Calculated properties

compound & space group & theory & remark & CaCoAuGe2–CaCoAgGe2 mixing energy (I-4m2 endmembers as reference) [meV/atom] \\
\hline
AuAgCo2Ca2Ge4 & C222 & LDA & not the ground state; doubtful: it includes the strain energy of another functional's geometry & -0.984 \\